Simulation summary

Within r2SCAN+D3(BJ), SeOI2 (Pmmn) is found to have a volume of 30.4 Å³/atom.
Within DFT (PBEsol), Sn3Si2GeN8 (Cm) (at 10 GPa) is found to have a lowest optical phonon at the zone centre (negative if imaginary) of 102.8 cm⁻¹, a mean electronic relative permittivity of 6.708 and a long-wavelength refractive index (mean over directions) of 2.590.
Rb2PdPtO4 (C2) (Amm2 order) was studied in DFT (PBEsol) (remark: doubtful: it relaxed to a cell whose proportions differ from the given one's by over 8%), where its volume equals 21.4 Å³/atom.
RbAgC2 (P4_2/mmc) was studied in DFT (PBEsol), where its shear modulus (Hill average) equals 12.49 GPa, its Young's modulus (Hill average) equals 32.43 GPa, its elastic constant C11 equals 163.1 GPa, its elastic constant C12 equals 4.56 GPa and its elastic constant C13 equals 6.30 GPa.
Within hybrid DFT (HSE06), Ca4SnTe5 (I4/mmm) (at 4.5 GPa) is found to have a calculated smallest direct gap of 0.783 eV.
Lu2Cu2SrPbS6 (Amm2) was studied in hybrid DFT (HSE06), where its calculated band gap equals 2.59 eV.
Zr2MoCoIr2Si3 (Amm2) was studied in DFT (PBEsol), where its density of states within about 0.2 eV of the Fermi level equals 0.687 states/eV per atom, its spin polarisation near the Fermi level equals -0.22 % and its largest spin moment on one atom equals 0.172 μB.
BaAu5Zn (I-4m2) was studied in DFT (r2SCAN), where its calculated band gap equals 0.00 eV.
Within PET-MAD-S 1.6+D3(BJ) (machine-learned potential), Rb2Na2Cu2SbP (Pm) (remark: doubtful) is found to have an energy of formation of -0.41 eV/atom.
Cr2W5 (C2/m) (under biaxial strain of +2.4% in the (010) plane, other dimensions fixed) was studied in DFT (PBEsol), where its density of states within about 0.2 eV of the Fermi level equals 0.562 states/eV per atom, its energy relative to the unstrained cell equals 34.97 meV/atom and its mean in-plane stress, positive in tension equals 15.55 GPa.
Within DFT (r2SCAN), PbN3I (P2_1/m) is found to have a volume of 20.8 Å³/atom.
MoGeO4 (P-42_1m) was studied in MACE-MPA-0 (machine-learned potential), where its elastic constant C44 equals 90.59 GPa, its Poisson's ratio (Hill average) equals 0.300, its longitudinal speed of sound in a polycrystal equals 7.406 km/s, its transverse speed of sound in a polycrystal equals 3.960 km/s and its elastic Debye temperature equals 591.9 K.